formula	symmetry	functional	remark	energy relative to the Pmm2 structure [meV/atom]
MoPt2W	P4/mmm	LDA (VWN)	doubtful: it includes the strain energy of another functional's geometry	66.21